Formula, Case, Functional, Remark, Si 2p binding energy shift with respect to the same atom without the defect [eV], Initial-state term of ΔEB(Si 2p) relative to the same atom in the defect-free model [eV], Final-state contribution to the Si 2p core-level shift relative to the same atom without the defect [eV]
nitrided SiO2 on the polar faces of 4H-SiC, Si atom (bonded to 1 H at 1.48 Å and 3 C at 1.87 to 1.88 Å; bonded to the added H; 0.8 Å into the 4H-SiC from the interface at the Si face (0001) of 4H-SiC) at interstitial H (charge -1; 0.7 Å into the amorphous SiO2 from the interface at the Si face (0001) of 4H-SiC) in a stack, PBEsol ΔSCF on HSE06 geometries, atoms' shifts narrowly missed their lab check; one small model of the interface; the frozen core made Si's shifts 12% too large in test molecules, -0.61, -0.82, 0.21